Calculations on Li$_3$Fe$_2$V$_3$O$_8$ (space group P$\bar{1}$, no. 2) with r²SCAN+U (U by linear response) yield a r2SCAN+U band gap (on-site term only, from r2SCAN linear response) of 3.42 eV. Calculations on Cs2KNiF6 (space group I4/mmm) (element: Ni) with r²SCAN+U (U by linear response) yield a r2SCAN+U band gap (on-site term only, from r2SCAN linear response) of 1.09 eV. Calculations on KVO$_2$ (space group Pna2$_1$, no. 33) (element: V) with r²SCAN+U (U by linear response) yield a r2SCAN+U band gap (on-site term only, from r2SCAN linear response) of 2.54 eV.